DFT results

compound; symmetry; case; functional; undoped Seebeck coefficient at 900 K [μV K⁻¹]
cubic Au3 La3 Sb4; I-43d, #220; temperature: 900, bands: hse06; Boltzmann transport at a constant relaxation time (r2SCAN's bands fitted to HSE06's, with spin-orbit coupling); -297